Calculated properties

When Rb$_4$EuMg$_3$F$_{12}$ (space group #166) is calculated with PBE+U, the volume per atom is 17 Å^3/atom.
We ran DFT-PBE on ordered Ba$_{0.5}$Sr$_{0.5}$TiO$_3$ (space group #160) (-1.6% isotropic strain within the (0001) plane) and found that its volume per atom is 13 Å^3/atom.
We ran DFT-PBEsol on Al2LuO6Y (space group P-3m1, #164) (under uniaxial strain of +3.6% in the [0001] direction) and found that its volume per atom is 12 Å^3/atom.
We ran DFT-PBEsol on ordered Zr$_{0.75}$Ti$_{0.25}$O$_2$ (space group #121) (-2% isotropic strain within the (110) plane) and found that its volume per atom is 11 Å^3/atom.